Computed values

Crystal; Symmetry; System; Functional; Work function [eV]
FeCo (010); Cmme; slab thickness = 5.9 Å; PBEsol; 5.04